DFT results

gaseous MnCp(CO)(NCMe)⁻, quartet, rearranged, anion of: (acetonitrile)(carbonyl)(cyclopentadienyl)manganese / ωB97X-D3(BJ) (remark: a ground state's spin is unsure) / minimum interatomic separation between Mn and C: 1.875 Å / R_Mn–N: 2.019 Å